Computed values

At the r2SCAN+rVV10 level, Ag2CsI3 (space group Pnma) shows an effective hole mass parallel to a of 2.7 m0, a hole effective mass along the c axis of 3.2 m0 and an effective mass of holes in the b direction of 5.5 m0.

At the r2SCAN meta-GGA level, CrMg2CaN4 (space group Pmn2_1) shows an effective mass of holes in the b direction of 2.7 m0, an effective hole mass parallel to a of 2.8 m0 and a hole effective mass along the c axis of 4.1 m0.

At the r2SCAN+rVV10 level, In2Se5 (space group Cc) shows an effective mass of holes at 5° to the a-axis of 0.99 m0, an effective mass of holes in the b direction of 1.4 m0 and a hole effective mass m_h* at 5° from the (001) normal of 5.0 m0.

According to r2SCAN+rVV10, C2H13NO12Se2U (space group P-1) has an effective mass of holes at 7° to the a-axis of 36 m0.